When a substitutional Ag impurity at the Si site (Ag_Si) in zinc blende SiGe (an ordered alloy, charge +1, spin 1, about Cs symmetry, nucleus: Si with 4 Ge at 2.40 Å, 10.05 Å from the atom with the most spin, mean of 2 alike) is calculated with HSE06 (remark: the isotropic part lacks core polarization), the principal ²⁹Si hyperfine value (smallest in size) is -2.17 MHz, the principal ²⁹Si hyperfine value (middle in size) is -2.30 MHz and the principal ²⁹Si hyperfine value (largest in size) is -5.74 MHz.
We ran r2SCAN on a substitutional Al impurity at the Y site (Al_Y) in cubic Y₂O₃ (space group Ia3̄, no. 206) (charge -1, C1 but nearly C2 symmetry, atom: the defect's Al, with 4 O as neighbours) and found that its on-site force constant (stiffest axis, with all other atoms held) is 19.2 eV/Å², its on-site force constant (middle axis, with all other atoms held) is 17.1 eV/Å² and its on-site force constant (softest axis, with all other atoms held) is 15.3 eV/Å².
When the reactant complex of the gas-phase ligand exchange SiH3N(CH3)2 + In(CH3)3 → SiH2(CH3)(N(CH3)2) + InH(CH3)2 (singlet) is calculated with PW6B95-D3(BJ)//ωB97X-D3(BJ) (remark: not checked against measurements), the enthalpy at 298 K relative to the separated reactants is -54.5 kJ/mol.
We ran r2SCAN + T-matrix and Boltzmann transport on a substitutional Sr impurity at the Zn site (Sr_Zn) in rhombohedral Ga1 In1 O4 Zn1 (space group R3m, no. 160) (ordered model, q = 0, defect density 1e20 cm⁻³, orientational average) (remark: this method missed its lab check; the real, disordered material conducts heat much less well) and found that its lattice thermal conductivity at 200 K is 23.5 W/(m K), its lattice thermal conductivity at 400 K is 11.9 W/(m K) and its lattice thermal conductivity at 600 K is 8.07 W/(m K).
We ran r2SCAN on HSE06 geometries on the H–O complex (Hᵢ–O_P) in ZB InP (charge +1, spin 1/2, about C3v symmetry, nucleus: In with 4 P at 2.55 to 2.56 Å, 6.19 Å from the atom with the most spin, mean of 3 alike) (remark: this charge is never the stable one) and found that its net spin on the atom (in its Voronoi cell) is 0.014 electrons.
We ran HSE06 ΔSCF on r2SCAN+rVV10 geometries on an O atom (in C10H14IrO4; bonded to C and Ir, and to Hf of the surface) of the adsorbed product of the step O-H* + Ir(acac)3 → O-Ir(acac)2* + Hacac on hydroxylated monoclinic HfO2(-111), with 2.3 terminal OH and 2.3 bridging OH per nm² (coverage 0.76 per nm²) (remark: its lab check passed, but had no case like this; the product may have lower forms) and found that its core-level O 1s binding energy (from the vacuum level of the adsorbate-free surface, calibrated to one measured line) is 537.76 eV and its core-level O 1s binding-energy shift (relative to the substrate's own line) is 2.56 eV.
We ran r2SCAN on the N–Fe complex (Nᵢ–Fe_Ga) in wurtzite GaN (total spin moment of 4 μB in the +2 charge state and 3 μB in the +1 charge state) (remark: the spin is unsure; may be a broken-symmetry spin state; one charge would lose its carrier to a band; such values missed their lab check) and found that its effective phonon energy (charge +2, along the +2/+1 configuration coordinate) is 27 meV, its relaxation energy (charge +1, from the geometry of charge +2) is 0.82 eV, its Huang Rhys factor (charge +1, from the geometry of charge +2) is 19, its effective phonon energy (charge +1, along the +2/+1 configuration coordinate) is 39 meV and its emission width at 0 K (electron capture at charge +2) is 0.47 eV.
When the F–Be complex (F_O–Be_Ga) in beta-Ga₂O₃ (space group C2/m, no. 12) (charge state +1, S = 1/2, at the Ga site coordinated by 4 O (mean bond length 1.84 Å) and the O site coordinated by 3 Ga (mean bond length 1.91 Å), approximately C1 symmetry) is calculated with HSE06, the net spin on all the Be atoms is -0.01 electrons, the net spin on all the F atoms is 0.01 electrons, the net spin on all the Ga atoms is -0.02 electrons and the net spin on all the O atoms is 1.02 electrons.